DFT results

compound, system, functional, remark, Ga 2p core-level shift (CLS) from the mean Ga binding energy in the pristine film [eV]
InGaZnO4 in the amorphous phase, "Ga atom (neighbours O at 1.89, 1.94, 1.97 and 2.00 Å; H at 1.59 Å; nearest metal Ga at 2.79 Å; 1.59 Å from the defect) at interstitial H (charge -1; as H on metal; nearest metals Ga at 1.6 Å, Zn at 1.8 Å, Ga at 2.9 Å, In at 3.0 Å and Ga at 3.2 Å)", HSE06 ΔSCF on r2SCAN geometries, "not checked against measurements; a learned potential made the glass; usually not the lowest form at this charge; without the cell's charged background, about 0.2 eV higher per unit of positive charge", -0.14